First-principles data

OFR2 predicts that Co4Sb4TeS3 [P1] (remark: doubtful: the average over energy may be far from the value at the Fermi level itself, and can even change the other way) has an electronic DOS in a window of about ±0.4 eV centered on the Fermi energy of 0.270 states/eV per atom.